WRuNi2 in I-4m2 / LDA (remark: doubtful: it includes the strain energy of another functional's geometry) / E_f -0.1 eV atom⁻¹
stannite CoCu2Se4Sn, zinc on the copper site (Zn_Cu), 1 in 8 / PBEsol (remark: doubtful) / total magnetic moment per cell 0.000 μB / largest atomic spin magnetic moment 1.806 μB
AgCuK2Te2 in P-6m2, no. 187, lead on the silver site (Pb_Ag), 1 in 4 / HLE17 (remark: doubtful: the moment doesn't fit the electron count, so bands are partly filled on this k-mesh) / total magnetic moment per cell 0.779 μB / largest atomic spin magnetic moment 0.246 μB
Ca4Pd2Au in R-3m / WC / N(E) within ~0.4 eV of EF 0.518 states/eV per atom
F6PbZn in R-3, no. 148 / r2SCAN / E_f -2.3 eV atom⁻¹
CdPSbSn in P1, no. 1, gallium on the tin site (Ga_Sn), 1 in 10 / r²SCAN+D3(BJ) / calculated largest spacing between adjacent energy levels near the Fermi level 0.309 eV / calculated gap between the highest occupied and lowest unoccupied levels 0.000 eV
Ag2SrTe2 in P-3m1, no. 164 / HSE06 / cell volume per atom 30 A^3/atom
Cd2HgMg2SeTe4 in C2, no. 5 / TASK / me* 0.22 m_e
CaAg2GeF8 in Cmmm, (010) surface, 3.8 Å film / MS-B86bl / calculated bandgap energy 2.6 eV
Pt2In3 in P-3m1, Fe substituting for In (6-fold site), 16.7% Fe / PBEsol+SOC / N(E) within ~0.4 eV of EF 0.497 states/eV per atom / total magnetic moment per cell 3.527 μB / largest atomic spin magnetic moment 3.167 μB / maximum absolute local orbital moment 0.094 μB
Sr2Zn3O5, (010) film, about 8 Å thick (on the ordered crystal's own axes), with Hg for the outermost Zn / vdW-DF3-opt1 / E_vac − E_VBM 4.8 eV
C7Si5 in Pmm2, no. 25, arsenic on the silicon site (As_Si) (site 4 of 5), 1 in 20 / HSEsol / N(E) within ~0.4 eV of EF 0.098 states/eV per atom
Cr23C6 in Fm-3m, Be substituting for Cr (12-fold site), 1 in 23 / PBEsol / ΔE_sub -0.9 eV
Cu2Pd5Ti(100) slab in I4/mmm, no. 139, 9.8 Å film / r²SCAN+SOC (remark: doubtful: it includes the strain energy of another functional's geometry) / surface energy σ 1.8 J/m²
AuGaSc in P31m, no. 157, nickel on the gold site (Ni_Au) (next to 6 Ga and 3 Sc), 1 in 9 / r2SCAN / a-axis lattice constant 7.302 Å / lattice parameter c 3.472 Å / average distance from the impurity site to the 9 nearest atoms 2.616 Å / volume change per atom -2.114 %
Ti3Ta4SiC4 in P3m1, neutral Ta-on-Ti antisite (site 3 of 3), 48-atom cell, from the pure elements / r²SCAN+SOC (remark: doubtful: it includes the strain energy of another functional's geometry) / formation energy E_f 0.7 eV
ZrSSe in P2/m, sheet, 4 layers / r²SCAN+rVV10 / cleavage energy Ecl 0.3 J/m²
MgAl2SnAs4 in I-42m / PBEsol (remark: doubtful: two programs disagree under PBEsol) / cell volume per atom 25 A^3/atom
ordered Ga0.8Al0.2As in I-4m2, no. 119, tellurium on the arsenic site (Te_As) (site 1 of 3), 1 in 15 / r²SCAN-L / calculated largest spacing between adjacent energy levels near the Fermi level 0.863 eV / calculated gap between the highest occupied and lowest unoccupied levels 0.000 eV; vs expt.: Ga0.8Al0.2As (alloy, F-43m): band gap = 1.7 eV (film, host layers of quantum well solar cell)
BaSi(010) slab in Pnma, no. 62, 8.1 Å film / SevenNet-0 (machine-learned potential) / surface energy σ 0.3 J/m²
CuNbPtRh in I-4m2, no. 119, palladium on the rhodium site (Pd_Rh), 1 in 8 / HSE06 / N(E) within ~0.4 eV of EF 0.321 states/eV per atom
Ga2PdSc3(101) slab in P4/mmm, no. 123, 6.3 Å film / HISS (remark: doubtful: it includes the strain energy of another functional's geometry) / surface energy σ 1.6 J/m²
KNO2(001) slab in P21/c, no. 14, 16.8 Å film / HSE06 / ⟨dNN⟩ 1.625 Å / film thickness t from the outermost nuclear positions 15.41 Å / smallest interatomic separation 1.235 Å
B6Y(110) slab in Pm-3m, no. 221, 8.6 Å film / r²SCAN+SOC / work function φ 5.2 eV; vs expt.: B6Y (Pm-3m): work function = 2.2 eV